{"formula": "BaAgSF", "sg": "P4/nmm", "case": "(100) surface, 4.2 Å film", "xc": "r2SCAN meta-GGA", "γ_surf [J m-2]": 0.65}
{"formula": "Ag₃Br₂Cl₂", "sg": "No. 2", "case": "(110) surface, d_slab = 9.2 Å", "xc": "r²SCAN+SOC", "remark": "doubtful: it includes the strain energy of another functional's geometry", "γ_surf [J m-2]": 0.22}
{"formula": "Al₃InP₂Sb₂", "sg": "No. 160", "case": "(11-20) surface, d_slab = 4.2 Å", "xc": "PBEsol+D3", "remark": "doubtful: it includes the strain energy of another functional's geometry", "γ_surf [J m-2]": 0.69}
{"formula": "Cu₄NiPd", "sg": "No. 123", "case": "(101) surface, d_slab = 10.2 Å", "xc": "PET-OMat-S (machine-learned potential)", "γ_surf [J m-2]": 1.74}
{"formula": "Bi₃Au₃Ba", "sg": "No. 176", "case": "(0001) surface, d_slab = 12.0 Å", "xc": "r2SCAN meta-GGA", "remark": "doubtful: it includes the strain energy of another functional's geometry", "γ_surf [J m-2]": 0.41}
{"formula": "TlAsTe₂", "sg": "No. 160", "case": "(11-20) surface, d_slab = 8.3 Å", "xc": "HSE06 hybrid DFT", "γ_surf [J m-2]": 0.09}
{"formula": "Zn₅Hf₄Sc", "sg": "No. 123", "case": "(110) surface, d_slab = 9.2 Å", "xc": "HSE06 hybrid DFT", "remark": "doubtful: it includes the strain energy of another functional's geometry", "γ_surf [J m-2]": 1.82}
{"formula": "Al₆Zn₃La₂", "sg": "No. 189", "case": "(10-10) surface, d_slab = 6.7 Å", "xc": "r2SCAN meta-GGA", "γ_surf [J m-2]": 1.27}
{"formula": "Cd₂MgSSe₂", "sg": "No. 36", "case": "(010) surface, d_slab = 10.9 Å", "xc": "HISS", "remark": "doubtful: it includes the strain energy of another functional's geometry", "γ_surf [J m-2]": 0.42}
{"formula": "ScSrAs", "sg": "No. 139", "case": "(100) surface, d_slab = 8.7 Å", "xc": "BEEF-vdW", "remark": "doubtful: it includes the strain energy of another functional's geometry", "γ_surf [J m-2]": 0.79}
{"formula": "GaSc₃", "sg": "No. 221", "case": "(111) surface, d_slab = 10.0 Å", "xc": "GGA-PBEsol", "γ_surf [J m-2]": 1.36}
{"formula": "RbSrCl3", "sg": "Pnma", "case": "(100) surface, 7.9 Å film", "xc": "r²SCAN+SOC", "remark": "doubtful: it includes the strain energy of another functional's geometry", "γ_surf [J m-2]": 0.29}
{"formula": "Ca3Pd2Au", "sg": "Cmmm", "case": "(010) surface, 14.8 Å film", "xc": "PET-OMat-S (machine-learned potential)", "γ_surf [J m-2]": 0.63}
{"formula": "In2GaP2As", "sg": "P-3m1", "case": "(11-20) surface, 9.5 Å film", "xc": "HSE06 hybrid DFT", "remark": "doubtful: it includes the strain energy of another functional's geometry", "γ_surf [J m-2]": 0.33}
{"formula": "Zn₃Hg₂Se₃Te₂", "sg": "No. 160", "case": "(11-20) surface, d_slab = 4.2 Å", "xc": "GGA-PBEsol", "γ_surf [J m-2]": 0.19}
{"formula": "Cu₃Pt₃Ti₂", "sg": "No. 155", "case": "(10-10) surface, d_slab = 4.0 Å", "xc": "GGA-PBEsol", "γ_surf [J m-2]": 1.93}